First-principles data

## Li transport along the Σ11 (113)/[11̄0] symmetric tilt grain boundary in face-centred cubic Rh
r²SCAN results
remark: this method missed its lab check
energy of the substitutional Li above the most stable state of Li there: 0.00 eV
energy of the pair of substitutional Li and a vacancy on Rh sites above the most stable state of Li there: 1.30 eV
energy of the Li interstitial or interstitialcy above the most stable state of Li there: 1.44 eV